Calculated properties

Crystal; Space group; Method; Calculated E_g^dir [eV]; Calculated E_g (with SOC) [eV]
rhombohedral InNbO3; R3m; HSE06 hybrid DFT; 1.51; 1.26